Calculated properties

Formula	System	Functional	Remark	Result
a Ge dangling bond (backed by two Ge and one O) near the interface of HfO2 on Ge(001)	0.3 Å into the Ge from interface 2, the lower (001) face of Ge against HfO2, Fermi level at the VBM of Ge, against H2 molecules	HISS	one site in one model; not checked against measurements	formation energy relative to the H-passivated site (q = +1) 1.04 eV; formation energy relative to the H-passivated site (q = 0) 0.90 eV; formation energy relative to the H-passivated site (q = -1) 1.18 eV
O_3≡Si• center near the Si(001)/nitrided SiO2 interface	5.9 Å into the amorphous SiO2 from interface 1, EF at the VBM of Si, vs. H2 molecules	HISS	one site in one model; not checked against measurements	formation energy relative to the H-passivated site (q = +1) 1.55 eV; formation energy relative to the H-passivated site (q = 0) 1.93 eV; formation energy relative to the H-passivated site (q = -1) 4.17 eV
Si dangling bond (Si₂Ge back-bonds) near the interface of SiO2 with Si0.75Ge0.25(110) strained to the Si lattice	0.9 Å into the Si0.75Ge0.25 from interface 2, Fermi level at the VBM of Si0.75Ge0.25, against H2 molecules	HISS	one site in one model; not checked against measurements	formation energy relative to the H-passivated site (q = +1) 1.10 eV; formation energy relative to the H-passivated site (q = 0) 1.12 eV; formation energy relative to the H-passivated site (q = -1) 2.34 eV
Si dangling bond (backed by three N) near the interface of SiO2 on Si3N4 (model 2)	2.3 Å into the amorphous Si3N4 from interface 1, Fermi level at the VBM of amorphous Si3N4, against H2 molecules	r²SCAN	one site in one model; not checked against measurements	formation energy relative to the H-passivated site (q = +1) 1.05 eV; formation energy relative to the H-passivated site (q = 0) 1.72 eV; formation energy relative to the H-passivated site (q = -1) 3.84 eV
dangling bond on an O atom bonded to three Hf, near the interface between amorphous HfO2 and 1L MoS2	1.5 Å into the amorphous HfO2 from interface 2, Fermi level at the VBM of monolayer MoS2, against H2 molecules	HISS	one site in one model; not checked against measurements	formation energy relative to the H-passivated site (q = 0) 2.83 eV; formation energy relative to the H-passivated site (q = -1) 3.23 eV
Ge_2Si≡Ge• centre near the interface of SiO2 on relaxed Si0.25Ge0.75(001)	0.5 Å into the Si0.25Ge0.75 from interface 2, Fermi level at the VBM of Si0.25Ge0.75, against H2 molecules	r²SCAN	one site in one model; not checked against measurements	formation energy relative to the H-passivated site (q = +1) 1.41 eV; formation energy relative to the H-passivated site (q = 0) 0.87 eV; formation energy relative to the H-passivated site (q = -1) 1.01 eV
three-coordinated Si defect (2 × N, 1 × O neighbors) near the interface of Si(001) with Si2N2O	3.5 Å into the amorphous Si2N2O from interface 1, EF at the VBM of Si, vs. H2 molecules	r²SCAN	one site in one model; not checked against measurements	formation energy relative to the H-passivated site (q = +1) 2.57 eV; formation energy relative to the H-passivated site (q = 0) 1.75 eV; formation energy relative to the H-passivated site (q = -1) 2.87 eV
Si_3≡C• defect near the interface of SiO2 on the polar faces of 4H-SiC	1.0 Å into the 4H-SiC from interface 2, the C face, (000-1), of 4H-SiC against SiO2, Fermi level at the VBM of 4H-SiC, against H2 molecules	HISS	one site in one model; not checked against measurements	formation energy relative to the H-passivated site (q = +1) 2.37 eV; formation energy relative to the H-passivated site (q = 0) 2.21 eV; formation energy relative to the H-passivated site (q = -1) 4.40 eV
an O dangling bond (backed by one Al) near the interface of amorphous Al2O3 on monolayer WSe2	1.2 Å into the amorphous Al2O3 from interface 2, Fermi level at the VBM of monolayer WSe2, against H2 molecules	r2SCAN+rVV10	one site in one model; not converged with the cell's size; not checked against measurements	formation energy relative to the H-passivated site (q = +1) 4.01 eV
Ga dangling bond back-bonded to three N atoms near the SiO2/GaN(1-100) interface	0.6 Å into the GaN from interface 1, Fermi level at the VBM of GaN, against H2 molecules	HSE	one site in one model; not checked against measurements	formation energy relative to the H-passivated site (q = +1) -1.80 eV; formation energy relative to the H-passivated site (q = 0) 1.05 eV; formation energy relative to the H-passivated site (q = -1) 4.79 eV
a Si dangling bond (backed by one Ge, one O and one Si) near the interface of HfO2/SiO2 on Si0.5Ge0.5(001) strained to Si	0.6 Å into the Si0.5Ge0.5 from interface 1, the upper (001) face of Si0.5Ge0.5 against SiO2, Fermi level at the VBM of Si0.5Ge0.5, against H2 molecules	HISS	one site in one model; not checked against measurements	formation energy relative to the H-passivated site (q = +1) 1.29 eV; formation energy relative to the H-passivated site (q = 0) 1.34 eV; formation energy relative to the H-passivated site (q = -1) 2.47 eV
a Si dangling bond (backed by three Si) near the interface of HfO2 on Si(001)	0.6 Å into the Si from interface 1, the upper (001) face of Si against HfO2, Fermi level at the VBM of Si, against H2 molecules	HISS	one site in one model; a nearby site is lower; a lower state of another sort isn't counted; not checked against measurements	formation energy relative to the H-passivated site (q = +1) 0.92 eV